We ran PBE on K [Im-3m] and found that its DOS near E$_F$ (about ±0.4 eV) is 0.794 states/eV per atom. When an ultrathin sheet of silicon ditelluride is calculated with vdW-DF-C09 (remark: doubtful), the DOS near E$_F$ (about ±0.4 eV) is 0.468 states/eV per atom. We ran PBEsol on iron replacing titanium in MoO$_{6}$Sr$_{2}$Ti [I4/m] (1/4 substitution) and found that its DOS near E$_F$ (about ±0.4 eV) is 0.290 states/eV per atom, its degree of spin polarisation around E$_F$ is -18.63 % and its largest atomic spin magnetic moment is 3.303 Bohr magnetons. When ordered YAl$_{2.5}$In$_{0.5}$ [I4/mmm] is calculated with r2SCAN, the DOS near E$_F$ (about ±0.4 eV) is 0.309 states/eV per atom, the Hill shear modulus is 66.24 GPa, the Young's modulus (Voigt–Reuss–Hill average) is 154.6 GPa, the YAl$_3$–YIn$_3$ mixing energy (Pm$\bar{3}$m endmembers as reference) is 30.97 meV/atom, the Poisson's ratio ν$_H$ in the Hill approximation is 0.167 and the longitudinal wave speed c$_L$ in a polycrystal is 6.114 km s⁻¹. We ran PBEsol on Ni on the Cu site in Zr$_5$CuPb$_3$ [P6$_3$/mcm] (sublattice concentration 1/4) and found that its DOS near E$_F$ (about ±0.4 eV) is 0.807 states/eV per atom. We ran LDA on Rh$_2$NiPtPb$_8$ [P422] and found that its DOS near E$_F$ (about ±0.4 eV) is 0.551 states/eV per atom and its RhPtPb$_4$–RhNiPb$_4$ mixing energy (I422 endmembers as reference) is -0.083 meV/atom. We ran r2SCAN on a neutral vacancy on the Cu sublattice in S-phase MgCuAl$_2$ (supercell of 32 atoms) and found that its DOS near E$_F$ (about ±0.4 eV) is 0.264 states/eV per atom. When Zr substituting for Hf (next to 2 C and 4 N) in Hf4CN3 [Cmmm] (12.5% Zr) is calculated with r2SCAN, the DOS near E$_F$ (about ±0.4 eV) is 0.247 states/eV per atom. When BaPbNb$_2$O$_6$ [P4/mmm] is calculated with RPBE, the DOS near E$_F$ (about ±0.4 eV) is 0.281 states/eV per atom. When an IrPdSi$_2$(100) slab [Pmn2$_1$] (5.2 Å thin film) is calculated with PBEsol, the DOS near E$_F$ (about ±0.4 eV) is 0.385 states/eV per atom. When TaTi$_2$C$_2$Si [P$\bar{6}$m2] is calculated with r2SCAN, the DOS near E$_F$ (about ±0.4 eV) is 0.354 states/eV per atom. We ran LDA on IrCoAl4 [P4/mmm] and found that its DOS near E$_F$ (about ±0.4 eV) is 0.370 states/eV per atom. When a neutral W vacancy in WB [C2/c] (32-atom cell) is calculated with LDA, the DOS near E$_F$ (about ±0.4 eV) is 0.315 states/eV per atom. When C on the N site in ordered Hf$_{0.5}$Ti$_{0.5}$N [P$\bar{3}$m1] (doped with 5.56% carbon) is calculated with LAK, the DOS near E$_F$ (about ±0.4 eV) is 0.325 states/eV per atom. When GeSi$_2$C$_2$Sn [P3m1] is calculated with LAK, the DOS near E$_F$ (about ±0.4 eV) is 0.068 states/eV per atom. We ran PBEsol on neutral interstitial N in GaBNSb [P3m1] (supercell of 36 atoms) and found that its DOS near E$_F$ (about ±0.4 eV) is 0.154 states/eV per atom. We ran PBEsol on ruthenium monosilicide [P$\bar{6}$m2] and found that its DOS near E$_F$ (about ±0.4 eV) is 0.563 states/eV per atom. We ran PBE+D3(BJ) on a neutral vacancy on the Te sublattice (next to 3 W) in TaW$_3$S$_6$Te$_2$ [P3m1] (supercell of 36 atoms) (remark: doubtful) and found that its DOS near E$_F$ (about ±0.4 eV) is 0.268 states/eV per atom. We ran PBEsol on neutral Ti on the Ge site (next to 4 Hf, 2 Si and 3 Ti) in HfTiSiGe [P1] (supercell of 32 atoms) and found that its DOS near E$_F$ (about ±0.4 eV) is 0.492 states/eV per atom. When TiMo$_2$Si$_6$ [C222] is calculated with optB88-vdW, the DOS near E$_F$ (about ±0.4 eV) is 0.353 states/eV per atom. When Al on the Ge site (next to 2 Si and 2 Sn) in ordered Sn$_{0.5}$Ge$_{0.3}$Si$_{0.2}$ [Cm] (doped with 11.1% aluminum) is calculated with PBE, the DOS near E$_F$ (about ±0.4 eV) is 0.132 states/eV per atom. We ran TPSS on Zr on the Hf site in TiHfCN [R3m] (sublattice concentration 1/7) and found that its DOS near E$_F$ (about ±0.4 eV) is 0.295 states/eV per atom. When Ag$_2$BC [P$\bar{6}$m2] is calculated with LAK, the DOS near E$_F$ (about ±0.4 eV) is 0.174 states/eV per atom. When CuAl2-type Zr$_2$Ni is calculated with PBEsol, the DOS near E$_F$ (about ±0.4 eV) is 1.185 states/eV per atom. When rock-salt lutetium monosulfide is calculated with PBEsol, the DOS near E$_F$ (about ±0.4 eV) is 0.388 states/eV per atom. We ran PW91 on Fe$_3$Co$_2$Ni [P2/m] and found that its DOS near E$_F$ (about ±0.4 eV) is 0.903 states/eV per atom, its degree of spin polarisation around E$_F$ is -67.84 % and its largest atomic spin magnetic moment is 2.812 Bohr magnetons. We ran PBE on Nb on the Ti site in ordered Hf$_{0.5}$Ti$_{0.5}$C [C2/m] (doped with 25% niobium) and found that its DOS near E$_F$ (about ±0.4 eV) is 0.186 states/eV per atom. When Mn on the Fe site in cubic Laves phase ZrFe$_2$ (sublattice concentration 1/16) is calculated with PBEsol, the DOS near E$_F$ (about ±0.4 eV) is 0.899 states/eV per atom, the degree of spin polarisation around E$_F$ is -8.22 %, the total magnetic moment per cell is 24.23 Bohr magnetons and the largest atomic spin magnetic moment is 1.841 Bohr magnetons. When Mg$_{16}$In$_2$Al$_3$Sn$_3$ [P1] (pair in the middle configuration) is calculated with PBE, the DOS near E$_F$ (about ±0.4 eV) is 0.411 states/eV per atom. When Hf$_2$TaNbC$_4$ [P2/m] is calculated with SCAN, the DOS near E$_F$ (about ±0.4 eV) is 0.276 states/eV per atom. We ran PBE on a neutral vacancy on the B sublattice in antifluorite diberyllium boride (supercell of 48 atoms) and found that its DOS near E$_F$ (about ±0.4 eV) is 0.244 states/eV per atom. When a neutral vacancy on the N sublattice in TiNbCN [P4/mmm] (supercell of 32 atoms) is calculated with PBEsol, the DOS near E$_F$ (about ±0.4 eV) is 0.384 states/eV per atom.